Simulation summary

Within BLYP, CdI2-type palladium ditelluride (P = 6 GPa) is found to have a density of electronic states g(E) within roughly 0.2 eV on either side of the Fermi level of 0.544 states/eV per atom.
HfZr3N4 (space group C2/m, #12) (+2.4% strain along the [010] axis, no transverse cell relaxation) was studied in LAK, where its density of electronic states g(E) within roughly 0.2 eV on either side of the Fermi level equals 0.314 states/eV per atom.